Simulation summary

crystal & case & method & remark & total electron-impact ionization cross section at 500 eV [Å²] & total electron-impact ionization cross section at 1000 eV [Å²] \\
\hline
gaseous AlF3 & name: aluminium trifluoride & binary-encounter-Bethe (BEB) theory on G0W0 levels//ωB97X-D3(BJ) & not checked against measurements & 3.39 & 2.15 \\